Computed values

Sb4Te3 (space group R-3m), Y substituting for Sb (6-fold site), 1 in 16 by DFT-r2SCAN → cell parameter a 4.312 Å, c-axis length 44.02 Å, ⟨d⟩ from the doped site to its 6 NNs 3.085 Å, per-atom volume change ΔV/V0 1.224 %
ordered Mn2FeGe0.5Si0.5 (space group P-4m2) by DFT-r2SCAN (remark: doubtful: the cell may not be fully relaxed) → cell parameter a 4.057 Å, c-axis length 5.757 Å